{"compound": "orthorhombic Cr4AlB6", "space_group": "#65", "system": "In at the Al position (In(Al)), 1-in-4 replacement", "method": "hybrid DFT (HSE06)", "remark": "doubtful: it includes the strain energy of another functional's geometry", "ΔE_sub [eV]": 2.3}
{"compound": "tetragonal RbAgC2", "space_group": "#123", "system": "N at the C position (N(C)), 1-in-16 replacement", "method": "MACE-MPA-0 (machine-learned potential)", "ΔE_sub [eV]": -1.7}
{"compound": "Ru2Al3", "space_group": "I4/mmm", "system": "Cr substituting for Ru, 1 in 10", "method": "DFT (LDA)", "remark": "doubtful: it includes the strain energy of another functional's geometry", "ΔE_sub [eV]": 1.9}
{"compound": "VMnFeAl", "space_group": "F-43m", "system": "Sn substituting for Al, 1 in 8", "method": "DFT-PBEsol", "ΔE_sub [eV]": 1.2}
{"compound": "tetragonal TiCu8", "space_group": "#139", "system": "Ag at the Cu position (Ag(Cu)) (next to 10 Cu and 2 Ti), 1-in-24 replacement", "method": "DFT-PBEsol", "ΔE_sub [eV]": 0.5}
{"compound": "ferroelectric LiTaO3", "space_group": "R3c", "system": "Ca substituting for Li, 1 in 8", "method": "PET-OMat-S (machine-learned potential)", "ΔE_sub [eV]": -1.1}
{"compound": "rhombohedral Cd2ZnS2Se", "space_group": "#146", "system": "Te at the Se position (Te(Se)) (next to 4 Cd), 1-in-4 replacement", "method": "r2SCAN+SOC", "remark": "doubtful: it includes the strain energy of another functional's geometry", "ΔE_sub [eV]": 0.8}
{"compound": "trigonal GeSi3", "space_group": "#156", "system": "B at the Si position (B(Si)) (site 3 of 6), 1-in-24 replacement", "method": "DFT (r2SCAN)", "ΔE_sub [eV]": 0.8}